Calculated properties

distrontium rhodate in I4/mmm; r²SCAN; total magnetic moment per atom 0.2 μB/atom
vanadium(III) oxide chloride in Pmmn, (001)-plane biaxial strain: +1.5%; r2SCAN+D3(BJ); total magnetic moment per atom 0.7 μB/atom